DFT results

When TiSiO₄ (No. 65) (-2.25% biaxial strain in the (010) plane) is calculated with PET-OMat-S (machine-learned potential), the frequency of the lowest Γ-point optical mode (negative values denote imaginary frequencies) is 136.9 cm⁻¹. When Ge2Si (Imm2) is calculated with PET-MAD-S 1.6 (machine-learned potential), the frequency of the lowest Γ-point optical mode (negative values denote imaginary frequencies) is 91.05 cm⁻¹. We ran PBEsol on HgMg3S2Se2 (P3m1) and found that its frequency of the lowest Γ-point optical mode (negative values denote imaginary frequencies) is 28.28 cm⁻¹. We ran LDA on WZ InAs (-3% biaxial strain in the (0001) plane) and found that its frequency of the lowest Γ-point optical mode (negative values denote imaginary frequencies) is 36.32 cm⁻¹. We ran MACE-MPA-0 (machine-learned potential) on KRbCu2O3 (R-3m) and found that its frequency of the lowest Γ-point optical mode (negative values denote imaginary frequencies) is -126.6 cm⁻¹. When NbMo₂ (No. 164) (+3.6% biaxial strain in the (0001) plane) is calculated with PBEsol, the frequency of the lowest Γ-point optical mode (negative values denote imaginary frequencies) is 177.3 cm⁻¹. We ran r²SCAN on B₃P₂As (No. 119) (+1% uniaxial strain along [100]) and found that its frequency of the lowest Γ-point optical mode (negative values denote imaginary frequencies) is 220.4 cm⁻¹. We ran PET-OMat-S (machine-learned potential) on PbSi₇C₈ (No. 156) (at 20 GPa) and found that its frequency of the lowest Γ-point optical mode (negative values denote imaginary frequencies) is 52.27 cm⁻¹.